## reaction Ir(hfac)(CO)2* → Ir(CO)2* + hfac* on Ir(111) precovered with 1.2 hfac per nm², 1.61 nm² cell, hfac: hexafluoroacetylacetonate
rev-vdW-DF2 results
remark: the barrier may be too high, as the path starts above the reactants' lowest state; DFT didn't follow the whole path
length of the breaking Ir-O bond in the transition state: 2.14 Å
transition-state imaginary-mode wavenumber with immobile slab atoms, sign dropped: 43 cm-1
total net Bader charge of the adsorbed species in the TS geometry: -0.62 e
ZPE difference between transition state and initial state: -0.06 eV